Calculated properties

* Ti3Mn2Si3 in Cmcm: r2SCAN heat of formation -0.61 eV atom⁻¹
* Tl4Ni3Cl10 in I4/mmm: r²SCAN+U+rVV10 theoretical smallest valence-to-conduction band separation at the same k-point 2.35 eV
* SrPd2AuSb in P4/nmm: PBE mean atomic volume 22.9 Å³/atom
* RaPtI6 in R-3: r²SCAN+rVV10 mean atomic volume 41.1 Å³/atom